Formula, Space group, System, Theory, Remark, Result
LiKS, P63/mmc, "(11-20) face, 4.2 Å slab", DFT (LDA), -, conduction band minimum below the vacuum level 1.82 eV
Zn3Mg4O7, R3m, "N_{O} (site 5 of 7), 14.3% N doping", DFT (LDA), "doubtful: the moment doesn't fit the electron count, so bands are partly filled on this k-mesh", total spin magnetic moment of the cell 0.640 μB; maximum site-projected spin moment 0.575 μB